crystal & symmetry & functional & mean atomic volume [Å^3/atom] \\
\hline
Sr2Pd5AuGa2 & P4mm & MACE-MPA-0 (machine-learned potential) & 20.7 \\